As2GaIn in Pmm2, no. 25 by DFT (PBEsol) (remark: doubtful) => mean magnitude of the group velocity on the Fermi surface 10.54 10⁵ m/s
CdSe in Fm-3m, +1.8% shear strain between [110] and [001] by MS-B86bl => mean magnitude of the group velocity on the Fermi surface 3.553 10⁵ m/s, E_strained − E_unstrained 0.638 meV per atom, tangential stress 0.497 GPa